DFT results

TiNiSi2 [Pmn21], (100) surface, 7.6 Å film / r²SCAN+rVV10 / WF 4.41 eV
LiZn, (111) film, about 14 Å thick, with Mg for the outermost Li / r²SCAN / WF 3.07 eV
sodium bismuthide, slab cut parallel to the (110) plane, around 13 angstroms thick, outermost sodium swapped out for gold / r²SCAN+D4 / WF 3.87 eV
gallium bismuthide, slab cut parallel to the (110) plane, around 11 angstroms thick, outermost bismuth swapped out for phosphorus / r²SCAN (remark: doubtful) / WF 4.72 eV
TiCu [P-6m2], (11-20) surface, 6.6 Å film / DFT-LDA / WF 3.44 eV
body-centered tetragonal indium(100) slab, t_film = 15.4 Å / DFT-LDA / WF 4.08 eV [experiment: In (I4/mmm): work function = 4.09 eV (polycrystal, photoelectric effect)]
MgI2, Te substituting for I in a sheet, 1 in 24 / GGA-PBEsol / WF 6.00 eV
Al2 N1 P1(101̄0) slab [R3̄m, rhombohedral], t_film = 4.5 Å / GGA-PBEsol / WF 4.42 eV
Al2 Cu1 Ir1, slab cut parallel to the (110) plane, around 8 angstroms thick, outermost aluminum swapped out for cobalt / GGA-PBE / WF 4.84 eV
dhcp palladium(0001) slab, t_film = 15.8 Å / optB88-vdW / WF 5.54 eV [experiment: Pd (Fm-3m): work function = 4.98 eV]
Fe1 Rb1 S2(001) slab [C2/c, monoclinic], t_film = 7.2 Å / r²SCAN (remark: doubtful) / WF 4.26 eV
titanium(110) slab [Fm3̄m, cubic], t_film = 18.6 Å / WC / WF 2.67 eV [experiment: Ti (P63/mmc): work function = 4.1 eV (photoelectric)]
Ge1 Pt1 Si1 Ti1(100) slab [Pmn2₁, orthorhombic], t_film = 7.3 Å / r²SCAN / WF 4.47 eV
ordered Sn₀.₅Ge₀.₂₅Si₀.₂₅, slab cut parallel to the (010) plane, thickness: approx. 8 Å, indexing: ordered cell, substitution: As for outermost Ge / r²SCAN / WF 4.38 eV
Co1 Pt1, slab cut parallel to the (112̄0) plane, around 8 Å thick, {110} surface in the parent cubic setting, substitutional Fe on the outermost Co sites / DFT-LDA / WF 5.16 eV
TaC [F-43m], (110) surface, 5.1 Å film / GGA-PBEsol / WF 4.09 eV [experiment: TaC (Fm-3m): work function = 3.7 eV (vacuum work function)]
B27-titanium monoboride(001) slab, t_film = 9.0 Å / GGA-PBE / WF 3.65 eV
SrRuO3 [Pnma], (001) surface, 11.2 Å film / r²SCAN / WF 4.30 eV [experiment: SrRuO3 (Pnma): work function = 5.3 eV]
Ca2Ag7 [Cmcm], (001) surface, 7.1 Å film / SCAN / WF 4.14 eV
ordered TaW₁.₅Mo₀.₅(010) slab [Cmm2, orthorhombic], t_film = 6.8 Å / GGA-PBEsol / WF 4.91 eV
Mo2 Si6 W1(001) slab [C222, orthorhombic], t_film = 6.6 Å / MS2 / WF 4.28 eV
half-Heusler LuAuSn(110) slab, t_film = 7.0 Å / r²SCAN+D3(BJ) / WF 4.24 eV
NiAs-type titanium arsenide(112̄0) slab, t_film = 9.0 Å / DFT-LDA / WF 4.35 eV
N3 Ti2 V1(110) slab [I4/mmm, tetragonal], t_film = 8.3 Å / GGA-PBEsol / WF 3.14 eV
1T-titanium diselenide, 2D sheet, 2-layer slab / PBE+D3(BJ) / WF 5.33 eV
ordered Hf₀.₅Zr₀.₅N(010) slab [C2/m, monoclinic], t_film = 4.8 Å / GGA-PBE / WF 3.71 eV
W2GeSi3 [Cmmm], (010) surface, 11.9 Å film / GGA-PBE / WF 4.40 eV
Al6 Co1 Cu2 Ni1(112̄0) slab [P3m1, trigonal], t_film = 6.1 Å / GGA-PBEsol / WF 4.66 eV
Co1 O1 Pt1 Se1(112̄0) slab [R3m, rhombohedral], t_film = 9.2 Å / GGA-PBEsol / WF 5.14 eV
orthorhombic nickel germanide(001) slab, t_film = 11.5 Å / r²SCAN / WF 4.52 eV
titanium monosilicide, slab cut parallel to the (010) plane, ca. 8 Å thick / PW91 / WF 3.60 eV
tetragonal strontium disilicide(110) slab, t_film = 6.3 Å / GGA-PBE / WF 3.34 eV